* beta-Si3N4, Ge_Si–P_Si complex, charge +1, C1 symmetry: RPBE at r2SCAN's lattice mean distance from P to 4 N neighbours (for the defect's P) 1.661 Å